Computed values

| crystal | symmetry | functional | formation energy from the elements [eV per atom] |
|---|---|---|---|
| Pt$_{2}$YLa | No. 38 | BEEF-vdW | -1.21 |
| GaIn$_{2}$Sb$_{3}$ | No. 156 | r2SCAN+SOC | -0.22 |